Simulation summary

reaction Ru(tmm)(CO)3* → Ru(tmm)(CO)2* + CO* on Ru(0001) precovered with 5.0 O per nm², 1.59 nm² cell, tmm: trimethylenemethane / optB88-vdW//rev-vdW-DF2 (remark: the same calculation in rev-vdW-DF2 missed its lab check on clean surfaces' barriers) / forward activation barrier from the adsorbed reactant 0.11 eV / Ea,app (from the gas-phase reactant) -2.27 eV